Ba3Nb8O13 (I4/mmm, No. 139), compare: mixture
functional: LDA against the same mixture
formation energy with respect to competing phases (LDA): 36 meV atom⁻¹

Ba3OPd (Pnma, No. 62), compare: mixture
functional: LDA against the same mixture
formation energy with respect to competing phases (LDA): 17 meV atom⁻¹

Y8N7 (Fm-3m), compare: mixture
functional: LDA against the same mixture
formation energy with respect to competing phases (LDA): 2 meV atom⁻¹

CaSn3 (Pm-3m, No. 221), compare: mixture
functional: LDA against the same mixture
formation energy with respect to competing phases (LDA): -75 meV atom⁻¹